DFT results

Compound & Symmetry & Method & Modulus of rigidity [GPa] & Young's modulus of elasticity [GPa] \\
\hline
SrCoAl4 & #63 & r2SCAN & 52 & 125 \\
HgAu7TcSb7F48 & #2 & r2SCAN+rVV10 & 6 & 17 \\